Task: estimate the r2SCAN result for N at the coincidence interface of Cu(111) with N-terminated wurtzite AlN(000-1) (Cu-site substitutional solute 1.8 Å off the interface plane, 1 solute per 0.72 nm², 13:9 surface-cell ratio, 13.9° in-plane rotation, AlN under -2.2% and -2.2% strain) (remark: not checked against measurements; an idealized interface, with no sites tried inside the AlN; the cell's two interfaces act on each other across the thin layer; the solute relaxes over 1 Å off that site).
Answer: solute binding energy relative to an interstitial site in bulk Cu, negative if bound -0.20 eV

Q: What does r2SCAN give for cubic Al2 Pt1 (space group No. 225) (fluorite phase, compressive loading parallel to [110], uniaxial stress condition)?
A: The lowest phonon frequency at 4% compressive strain (small-supercell wavevectors, translational modes excluded, negative if imaginary) is 1.29 THz and the lowest phonon frequency at 5% compressive strain (small-supercell wavevectors, translational modes excluded, negative if imaginary) is 0.62 THz.

Q: What does r2SCAN give for a self-supporting film (orientation (100), thickness 0.89 nm) of cubic C1 Ta1 (space group No. 225) (number of atomic layers N = 4) (remark: this method missed its lab check on elements' work functions)?
A: The Φ is 3.44 eV.

Task: estimate the HSE06 on r2SCAN geometries result for an O atom (bonded to 2 Ga and 2 Zn at 1.88 to 2.11 Å) in amorphous mixed oxide of indium, gallium and zinc in the atomic proportions 1:3:6 (melt-quench model no. 8, without defects) (remark: such values missed their lab check; a learned potential made the glass).
Answer: ¹⁷O quadrupolar coupling constant C_Q 1.54 MHz

Q: What does r2SCAN+rVV10 give for a loss peak (mostly the O-H stretch of hydrogen-bonded OH bonded to Ge; the lower in wavenumber of 2 such) in the infrared difference spectrum (after less before, reacting groups only, field normal to the surface, 20 cm-1 line width) of the step Ge-O-H* + HfCl4 → Ge-O-HfCl3* + HCl (earlier: GeCl4 binds at O-H and loses Cl as HCl, then H2O replaces the grafted group's Cl with OH, releasing HCl (three times)) on α-cristobalite SiO$_2$(101) with a single-silanol density of 4.9 nm⁻² (simulation cell of 1.6 nm²) (remark: not checked against measurements; the product may have lower forms)?
A: The equivalent single-line IR intensity of the bleach (peak-height basis, per cell) is 11 km/mol.

Q: What does ωB97X-D3(BJ) give for the gas-phase protolysis Pt(MeCp)(CH3)2I + HI → Pt(MeCp)(CH3)I2 + CH4?
A: The singlet TS entropy with respect to the isolated reactants (step 1 of 2, 298 K, 1 bar) is -159.7 J/(mol K) and the vibrational zero-point term in H(TS) − H(separated reactants) for elementary step 1 of 2 along the singlet route is 1.1 kJ mol⁻¹.

Q: What does LAK on r2SCAN geometries give for an O atom (bonded to 4 In; 3.76 Å from the defect) at interstitial H (charge +1; as a hydroxyl; nearest metals Ga at 2.5 Å, In at 2.6 Å, In at 2.9 Å, In at 3.0 Å and In at 3.1 Å) in amorphous oxide of In and Ga in the atomic ratio 3:1 (remark: such values missed their lab check; a learned potential made the glass; the sign means little, as η is near 1)?
A: The ¹⁷O quadrupolar coupling constant C_Q is -1.82 MHz.

Q: What does LDA give for polar Pca2₁ ZrO$_2$ containing La on 6.25% of cation sites together with compensating O-site vacancies on 1.56% of O sites ((001) film under +3% biaxial strain, one quasirandom Zr$_{30}$La$_2$O$_{63}$ supercell, lowest of the unconstrained polarization-reversal paths found, 32 f.u. reversed) (remark: not checked against measurements)?
A: The polarization switching barrier is 32.9 meV per formula unit.

Task: estimate the r2SCAN+rVV10 result for antipolar orthorhombic (Pbca) Hf0.5Zr0.5O2 with Zn on 3.12% of the cation sites and compensating vacancies on 1.56% of the O sites (clamped to the polar phase's (001) plane at -2% biaxial strain, in its own lowest orientation, one quasi-random Zr16Hf15ZnO63 cell).
Answer: effective coordination number of Zn 5.8, average bond distance of Zn to its bonded neighbors 2.141 Å, effective coordination number of Hf 6.7, average bond distance of Hf to its bonded neighbors 2.126 Å, effective coordination number of Zr 6.8 and average bond distance of Zr to its bonded neighbors 2.147 Å

Task: estimate the r2SCAN result for a vacant gallium site adjacent to sulfur incorporated on the oxygen sublattice (Vac$_{Ga}$–S$_{O}$) in β-Ga$_2$O$_3$ (on the 4-fold O-coordinated Ga site (mean Ga–O 1.84 Å) and the 4-fold Ga-coordinated O site (mean O–Ga 2.01 Å), magnetic moment 1 μB in the +2 charge state and 0 μB in the +1 state, metastable configuration for charges +2 and +1) (remark: it has rearranged away from the named sites; one charge is never the lowest (negative U); the same atoms are lower as another defect; such values missed their lab check).
Answer: lattice relaxation energy in charge state +2, starting from the relaxed structure of charge state +1 0.98 eV, mean number of phonons emitted (Huang–Rhys factor) on relaxing in charge state +2 from the charge +1 geometry 26, effective phonon energy ħΩ in charge state +2, along the +2/+1 configuration coordinate 31 meV, lattice relaxation energy in charge state +1, starting from the relaxed structure of charge state +2 1.22 eV, mean number of phonons emitted (Huang–Rhys factor) on relaxing in charge state +1 from the charge +2 geometry 30 and effective phonon energy ħΩ in charge state +1, along the +2/+1 configuration coordinate 35 meV

Task: estimate the PBEsol result for the band of the symmetric N-H stretch of hydrogen-bonded NH2 bonded to Hf and Si (one mode per cell) at the reacting site before the step N-HfCl3* + N2H4 → N-HfCl2(NHNH2)* + HCl (earlier: HfCl4 binds at N-H and loses Cl as HCl) on β-Si$_3$N$_4$(0001) (NH$_2$: 6.0 nm⁻², NH: 6.0 nm⁻²) (simulation cell of 1.5 nm²) (remark: not checked against measurements; rough, from few k-points).
Answer: in-plane IR intensity per cell (x + y) 170 km/mol

Q: What does r2SCAN on HSE06 geometries give for nickel at an interstitial site adjacent to substitutional gallium (Ni$_{i}$–Ga$_{Si}$) in Si (charge 0, spin 1/2, about Cs symmetry, nucleus: Ga with 4 Si at 2.36 to 2.55 Å and 1 Ni at 2.37 Å, part of the defect, 2.37 Å from the atom with the most spin)?
A: The spin density integrated over the atom's Voronoi cell is 0.101 electrons.